First-principles data

surface reaction CH3C(CH)CC(CH2)CH3(ads) + O(ads) → CH3C(CH)CC(CH)CH3(ads) + OH(ads) on Ru(10-11) by rev-vdW-DF2 (remark: this method missed its lab check) → activation barrier from the separately adsorbed reactants 1.45 eV
reaction Mo(N(CH3)2)* + O* → Mo(CH3NCH2)* + OH* on Mo(321) by optB88-vdW//rev-vdW-DF2 (remark: the same calculation in rev-vdW-DF2 missed its lab check) → activation barrier from the separately adsorbed reactants 1.28 eV